Calculated properties

dicopper oxide (Pn-3m), uniaxial strain ε = +1% along [111] by GW (G0W0 from PBE) → theoretical smallest direct gap 1.010 eV; vs expt.: unstrained Cu2O (cuprite, Pn-3m): band gap 2.1 eV
LiCa2BiO4 (P4/mmm) by MACE-MPA-0 (machine-learned potential) → volume 15.0 Å³/atom